Crystal  Symmetry  System  Theory  Result
Ag3F2H  No. 164  -  LDA  lowest ω_opt(Γ) (< 0 if imaginary) 40.61 cm^-1
RbAuC2 (rubidium gold carbide)  No. 123  -1.5% [001] uniaxial strain  r2SCAN  lowest ω_opt(Γ) (< 0 if imaginary) 30.95 cm^-1; direction-averaged optical dielectric constant 3.908; orientationally averaged refractive index in the long-wavelength limit 1.977; optical birefringence (extraordinary minus ordinary) 0.906
As2In3N  No. 156  (10-10) biaxial strain, ε = -1%  PBEsol  lowest ω_opt(Γ) (< 0 if imaginary) 32.06 cm^-1
Rh-In-Sn compound Rh2In2Sn  No. 164  -  HSEsol  lowest ω_opt(Γ) (< 0 if imaginary) 118.3 cm^-1